Simulation summary

Compound  Case  Functional  Net number of unpaired spins (0.25 Å apart)  Net number of unpaired spins (0.35 Å apart)  Net number of unpaired spins (0.4 Å apart)  Net number of unpaired spins (0.45 Å apart)  Net number of unpaired spins (0.5 Å apart)  Net number of unpaired spins (0.6 Å apart)
an isolated pair of neutral Sc and Te atoms  lowest electronic state found, spin-unrestricted  scalar-relativistic r²SCAN  1  1  1  1  1  1